Simulation summary

* SiCl₃N(C(CH₃)(NCH(CH₃)₂))(CH(CH₃)₂)* → SiCl₂N(C(CH₃)(NCH(CH₃)₂))(CH(CH₃)₂)* + Cl* on the Ni/Si-terminated NiSi(111) surface: RPBE//rev-vdW-DF2 (remark: not checked against measurements; a lower, chelated state may have been missed) reaction energy for separately adsorbed reactants and products -1.65 eV
* clean anatase TiO₂(101), etch step HF(g) → F (on 1 Ti) + H (on 1 O) (HF splitting its H-F bond, starting over Ti and O), 1.16 nm² cell: transition-state theory on RPBE//r2SCAN+rVV10 (remark: not checked against measurements) log10 of the gas-surface reaction rate per open site in s⁻¹ at 1 Torr and 600 °C, gas phase as the initial state 2.8, log10 of the first-order rate constant in s⁻¹ for reaction of the adsorbed reactant at 25 °C 10.7, log10 of the first-order rate constant in s⁻¹ for reaction of the adsorbed reactant at 250 °C 11.4
* 4H-SiC (P6₃mc, hexagonal), Se_C defect, on the 2b site with 4 Si neighbours at a mean 1.88 Å: hybrid DFT (HSE06) (remark: this charge state isn't settled) r_min(Se–Si), charge state q = +2 2.24 angstrom, Se displacement from the ideal lattice site, charge state +2 0.01 angstrom, r_min(Se–Si), charge state q = 0 2.26 angstrom, Se displacement from the ideal lattice site, charge state 0 0.08 angstrom
* polar orthorhombic (Pca21) ZrO₂ with Ti on 12.5% of the cation sites, (001) film at -2% biaxial strain, one quasi-random Zr28Ti4O64 cell, single domain, axis 1 the long one and 3 along the polarization as counted from fluorite: DFT (PBEsol) (remark: not checked against measurements) stiffness tensor element c11 412 GPa, stiffness tensor element c22 372 GPa, stiffness tensor element c33 384 GPa, stiffness tensor element c23 140 GPa, stiffness tensor element c13 124 GPa, stiffness tensor element c12 180 GPa
* amorphous SiO₂ capped with amorphous Y₂O₃, Y atom (bonded to 7 O at 2.29 to 2.55 Å; 3.2 Å into the amorphous Y2O3 from the interface) in a stack: PBEsol ΔSCF on HSE06 geometries (remark: atoms' shifts narrowly missed their lab check; one small model of the interface) Y 3d chemical shift from the average binding energy in the bulk-like region of the amorphous Y₂O₃ 0.69 eV, initial-state ΔBE(Y 3d) vs. mean line in the a-Y₂O₃ interior 0.71 eV, screening contribution to the Y 3d binding energy shift relative to the average in the amorphous Y₂O₃ interior -0.02 eV
* amorphous form of InGaZnO₄, O vacancy (charge +1; the missing O was bonded to 1 In and 3 Ga; nearest metals Ga at 2.0 Å, Ga at 2.3 Å, Ga at 2.4 Å, In at 2.5 Å and Ga at 3.7 Å): LAK on r2SCAN geometries (remark: not checked against measurements; a learned potential made the glass; it may ionize in a larger cell; this form is never the stable one in HSE06) standard deviation of the full EPR spectrum due to In, Ga and H hyperfine splittings 103.6 mT, square root of the second central moment of the full EPR spectrum due to In, Ga and H hyperfine interactions without the nucleus contributing most 31.7 mT, spin-density participation ratio normalised to a cell of about 170 atoms 0.036
* Te:HfO₂ in the antipolar Pbca phase, 3.12 cation% Te, stress-free, one quasi-random Hf31TeO64 cell: r2SCAN+rVV10 V/N_cation 33.06 Å3
* Mo (Im3̄m, cubic), cleavage on the (110) plane, cut between atomic planes 2.23 Å apart: r2SCAN+rVV10 on r2SCAN geometries (remark: not checked against measurements) relaxed cleavage energy (sum over both faces, 1×1 cell) 6.68 J m-2, unrelaxed cleavage energy (total for both faces) 6.87 J m-2, ideal cleavage strength (rigid separation, estimated at the opening where the r2SCAN stress peaks) 41.0 GPa
* a-In–Ga–Zn–O with cation ratio In:Ga:Zn = 1:1:4, O atom (neighbours Zn at 1.91 Å (which has 4 O), Zn at 1.93 Å (4 O), Zn at 2.02 Å (3 O), Zn at 2.14 Å (3 O); 2.83 Å from the defect) at an O vacancy (charge 0; the missing O was bonded to 4 Zn; nearest metals Zn at 1.7 Å, Zn at 1.9 Å, Zn at 1.9 Å, Zn at 3.0 Å and In at 3.4 Å): HSE06 on r2SCAN geometries (remark: such values missed their lab check; a learned potential made the glass; the sign means little, as η is near 1) ¹⁷O C_Q 2.51 MHz, quadrupolar asymmetry parameter η_Q 0.85
* tetragonal (P42/nmc) HfO₂ doped with Si on 3.12% of the cation sites, plus uncompensated vacancies on 3.12% of the O sites, stress-free, one quasi-random Hf31SiO62 cell: DFT-LDA (remark: the same calculation in r2SCAN+rVV10 missed its lab check; the cell is held, and may deform if free; functionals disagree widely) average low-frequency dielectric constant at constant strain 40.9, smallest eigenvalue of the static ε_r tensor at zero strain change 21.6, intermediate principal value of the clamped static dielectric tensor 49.3, largest principal static relative permittivity ε^S 51.8
* gas-phase ion-pair formation e⁻ + SnH3(OMe) → SnH3⁻ + OCH3⁺ (rearranged) + e⁻: PBE0-D3(BJ)//ωB97X-D3(BJ) (remark: not checked against measurements) thermodynamic threshold energy at 0 K 8.60 eV
* a free-standing (010) film of 6 cation layers cut from monoclinic (P21/c) Hf0.5Zr0.5O2, Hf and Zr in alternate planes, at -3% biaxial strain, bare: LDA on r2SCAN+rVV10 geometries (remark: not checked against measurements) E_surf (mean of both faces, relative to the equally strained crystal) 1.6 J m-2, relative energy (unstrained monoclinic P21/c bulk taken as zero) 446.6 meV per cation, parent-crystal energy at the film's strain, referenced to the bulk monoclinic P21/c phase at zero strain 20.2 meV per cation, absolute value of the vacuum-level discontinuity across the film 0.04 eV
* silanol-terminated SiO₂(101) in the α-cristobalite structure, α_OH = 4.9 OH/nm² (single silanols only), reaction Hf-O-H* + SiMe3(NMe2) → Hf-O-SiMe3* + HNMe2 (next cycle's ligand exchange; following O-H* + HfCl4 → O-HfCl3* + HCl and then O-HfCl3* + H2O → O-HfCl2(OH)* + HCl and then O-HfCl2(OH)* + H2O → O-HfCl(OH)2* + HCl and then O-HfCl(OH)2* + H2O → O-Hf(OH)3* + HCl; the grafted Hf is bonded to one O and one OH of the surface), 1.63 nm² cell: r2SCAN+rVV10 (remark: this method missed its lab check on barriers; the barrier may be largely the molecule's release from another site) ΔE‡ (from the adsorbed state) 0.70 eV, apparent activation energy (TS relative to the separated reactants) -0.30 eV, ΔE‡_rev (adsorbed products) 1.07 eV, overall barrier height, largest energy difference between any state and a later, higher one, counting desorption 0.70 eV
* Ge(001)-2×1:H with one B substituent at the partner site of the first atom's dimer, reaction H* + H* → H2(g) (recombinative desorption) at neighbouring atoms of two dimers in one row (Ge-H and Ge-H), no H on B, 2.56 nm² cell: RPBE//r2SCAN+rVV10 (remark: not checked against measurements) reaction energy to the separated products 0.93 eV, reaction energy ΔE before by-product desorption, products adsorbed 0.96 eV, desorption energy of the gas-phase product -0.03 eV
* Ni–Ag pair (neutral atoms, isolated), lowest electronic state found, classical scattering by the repulsive part of the potential, by centre-of-mass energy: scalar-relativistic ωB97M-V (remark: not checked against measurements) elastic momentum-transfer cross section Q_m at 100 eV 4.17 Å², elastic momentum-transfer cross section Q_m at 300 eV 2.60 Å², elastic momentum-transfer cross section Q_m at 1000 eV 1.42 Å², elastic momentum-transfer cross section Q_m at 3000 eV 0.776 Å²
* hydroxylated monoclinic ZrO₂(1̄11) facet bearing 4.5 bridging OH groups per square nanometer, reaction O-H* + MoCl5 → O-MoCl4* + HCl at a full inhibitor layer of aniline (bound by aniline + OH* → C6H6N* + H2O; 2.3 per nm²), 1.33 nm² cell: rev-vdW-DF2//r2SCAN+rVV10 (remark: not checked against measurements; from a constrained structure, not a true saddle) apparent barrier (transition state vs. separated reactants) -0.26 eV, barrier height measured from the adsorbed state 1.24 eV, shift of the transition-state energy by the inhibitor, inhibited less uninhibited surface, each at its best site 1.44 eV
* CH₃CH(CH₃)NCHCNC(CH₂)CH₃ on the Si-terminated (111) surface of NiSi₂: rev-vdW-DF2 (remark: this method missed its lab check) formation energy E_f with respect to gaseous CH₄, NH₃ and H₂ 7.17 eV
* InAs (F4̄3m, cubic), perfect screw dislocation, Burgers vector 1/2⟨110⟩, line along ⟨110⟩, core structure: shuffle set, in the middle of a six-membered ring, dipole array with cores 21 Å apart: DFT (r2SCAN) (remark: this method missed its lab check; the cell has little or no gap, so it may not be converged; the lowest core is split in two, so its energy depends on the cell) dislocation core energy difference from the r2SCAN lowest-energy core reconstruction 0.008 eV/Å
* amorphous HfO₂ surface bearing 6.7 OH groups per nm², reaction [C2H5O]* + Ru(tmm)(CO)3 → [C2H5O]Ru(tmm)(CO)2* + CO (Ru(tmm)(CO)3 = tricarbonyl(trimethylenemethane)ruthenium) at a full inhibitor layer of ethanol (bound by EtOH + OH* → C2H5O* + H2O; 5.9 per nm²), less one molecule per cell,, 1.19 nm² cell, gas at 10 Pa: transition-state theory on ωB97M-V//r2SCAN+rVV10 (remark: not checked against measurements; a higher saddle may lie on the way; from a constrained structure, not a true saddle; one patch of a glass that a learned potential made; the constraint may raise the top; with estimated vibrations) lg(r_net / s⁻¹) per site, competing pathways excluded, T = 150 °C -30.2, lg(r_net / s⁻¹) per site, competing pathways excluded, T = 250 °C -24.5, lg(r_net / s⁻¹) per site, competing pathways excluded, T = 350 °C -20.6
* tBuCOOH adsorbed on bare α-MoO3(010), coverage 0.77 per nm², intact: r2SCAN+rVV10 adsorption energy (negative if bound) -0.57 eV
* SnCl4 adsorbed on Si(100)-(2×1), with one OH and one H on each dimer, and every OH on the same side of the row, coverage 0.85 per nm², intact: RPBE-D3//r2SCAN+rVV10 (remark: not checked against measurements; at best metastable, as a reacted form is lower in r2SCAN+rVV10) adsorption energy (negative if bound) -0.54 eV
* bare Ru(0001), reaction HfCp(OMe)3 → Hf(C5H5)(OMe)2* + OMe* (HfCp(OMe)3 = (cyclopentadienyl)trimethoxohafnium) at a full inhibitor layer of butanethiol (bound by BuSH → C4H9S* + ½ H2; 5.7 per nm²), less one molecule per cell,, 1.57 nm² cell, gas at 10 Pa: transition-state theory on r2SCAN+rVV10 (remark: not checked against measurements; from a constrained structure, not a true saddle; the final products' energy is unknown; with estimated vibrations) lg(r_net / s⁻¹) per site, competing pathways excluded, T = 150 °C -38.0, lg(r_net / s⁻¹) per site, competing pathways excluded, T = 250 °C -31.8, lg(r_net / s⁻¹) per site, competing pathways excluded, T = 350 °C -27.5
* a-In–Ga–Zn–O with cation ratio In:Ga:Zn = 1:3:2, O atom (bonded to 2 Ga and 1 Zn; 3.19 Å from the defect) at interstitial H (charge -1; as a hydroxyl; nearest metals Zn at 2.4 Å, In at 2.7 Å, Ga at 2.7 Å, Zn at 2.7 Å and In at 2.8 Å): LAK on r2SCAN geometries (remark: such values missed their lab check; a learned potential made the glass; metals trap two of the electrons, and in HSE06 such forms are almost never as stable as charge +1; includes a lasting rearrangement of the glass; the sign means little, as η is near 1) ¹⁷O C_Q -3.62 MHz
* gaseous SeH(SMe), name: hydrido(methanethiolato)selenium: ωB97X-D3(BJ) Hirshfeld charge on Se -0.02 e, Hirshfeld (stockholder) charge of the terminal H directly attached to the central Se 0.04 e, Hirshfeld charge on the methanethiolato ligand -0.02 e
* WCl* + H* -> W* + HCl* on tungsten(110): harmonic transition-state theory on r2SCAN+rVV10//rev-vdW-DF2 (remark: the same calculation in rev-vdW-DF2 missed its lab check on barriers; only an estimate, as no saddle converged) log10(k_f/s⁻¹) at 200 °C, per site at unit coverages -13.8, log10(k_f/s⁻¹) at 300 °C, per site at unit coverages -8.8, log10(k_f/s⁻¹) at 400 °C, per site at unit coverages -5.2, log10 k_b (s⁻¹ per site, unit coverages) at 300 °C 13.1
* non-crystalline In-Zn oxide of metal composition In:Zn = 1:1, In atom (bonded to 6 O at 2.12 to 2.30 Å), defect-free, quenched sample 4: DFT (r2SCAN) (remark: such values missed their lab check, which had only other elements; a learned potential made the glass) C_Q(¹¹⁵In) -140 MHz, quadrupolar asymmetry parameter η_Q 0.58
* monoclinic Ga₂O₃, Liᵢ defect, charge +1, no free-carrier scattering, 1e20 defects/cm³: r2SCAN + T-matrix and Boltzmann transport (remark: this method missed its lab check on dopants that give free carriers; the defect's scattering is probably a little low) mean phonon-defect scattering rate at 1.5 THz (force-constant perturbation only) 1.3 ns⁻¹, mean phonon-defect scattering rate at 2 THz (force-constant perturbation only) 7.8 ns⁻¹, mean phonon-defect scattering rate at 3 THz (force-constant perturbation only) 64 ns⁻¹, mean phonon-defect scattering rate at 4 THz (force-constant perturbation only) 58 ns⁻¹, mean phonon-defect scattering rate at 6 THz (force-constant perturbation only) 65 ns⁻¹
* non-crystalline In-Ga oxide of metal composition In:Ga = 1:5, O atom (bonded to 3 Ga; 2.41 Å from the defect) at an O vacancy holding one H (charge +1; as H on metal; the missing O was bonded to 3 Ga; nearest metals Ga at 1.8 Å, Ga at 2.2 Å, Ga at 2.3 Å, Ga at 2.8 Å and Ga at 3.4 Å): DFT (r2SCAN) (remark: not checked against measurements; a learned potential made the glass; without the cell's charged background, about 0.2 eV higher per unit of positive charge; with the core hole its sign may differ) initial-state O 1s binding energy relative to the average for oxygen in the defect-free film 0.16 eV, initial-state O 1s core-level shift (CLS) from the same atom's binding energy in the pristine structure 0.42 eV
* zinc-blende SiGe, P_Ge-v_Si, an ordered alloy, charge 0, spin 1/2, about Cs symmetry, nucleus: Si with 4 Ge at 2.39 to 2.41 Å, 2.4 Å from the atom with the most spin, mean of 2 alike: r2SCAN on HSE06 geometries (remark: the isotropic part lacks core polarization) isotropic HFCC of ²⁹Si -12.1 MHz, b(²⁹Si) (A∥ = a + 2b) -4.06 MHz
* loss of H⁺ from the neutral complex [Ge(HO₂)(OH)₃(H₂O)] to give [Ge(HO₂)(OH)₄]⁻ in water, ligand, in any protonation state: peroxide: ωB97M-V/C-PCM//B3LYP-D4 with no outer waters and a literature proton hydration energy (remark: the same calculation in ωB97M-V/SMD missed its lab check) dissociation constant (pKa, 25 °C) 2.5
* GeSi₃ (P4̄m2, tetragonal), Re_Si defect, an ordered alloy, on the 1c site with 4 Si neighbours at a mean 2.36 Å: r2SCAN with HSE06 band edges (remark: spin-orbit coupling matters here, and is left out; less sure for a partly filled d or f shell; this method missed its lab check) E(0/-) - E_VBM 0.32 eV, E_CBM - E(0/-) 0.60 eV
* amorphous Al2O3 with 7.2 OH per nm², reaction [C2H3O2]* + HfCl4 → Cl* + [C2H3O2]HfCl3* at a full inhibitor layer of acetic acid (bound by AcOH + OH* → C2H3O2* + H2O; 5.4 per nm²), 1.11 nm² cell: r2SCAN+rVV10 (remark: one patch of a glass that a learned potential made; the reference layer relaxed to a lower form; the slab has a lower form) net Bader charge of the reacting Al atom at the TS 2.59 e, net Bader charge of the reacting O atom at the TS -1.37 e, net Bader charge of the reacting Hf atom at the TS 2.59 e, net Bader charge of the reacting Cl atom at the TS -0.81 e